Simulation summary

We ran r2SCAN on tungsten (W) (No. 229) (pulled along [111] under a steady isostatic pressure of 4 GPa, otherwise free to deform, stress and strain zeroed after pressurization) and found that its interatomic distance for the most elongated W–W neighbor pair under 12.5% tensile strain is 3.073 Å, its interatomic distance for the most elongated W–W neighbor pair under 15% tensile strain is 3.141 Å, its interatomic distance for the most elongated W–W neighbor pair under 17.5% tensile strain is 3.210 Å, its interatomic distance for the most elongated W–W neighbor pair under 20% tensile strain is 3.278 Å, its interatomic distance for the most elongated W–W neighbor pair under 22.5% tensile strain is 3.346 Å and its interatomic distance for the most elongated W–W neighbor pair under 25% tensile strain is 3.415 Å.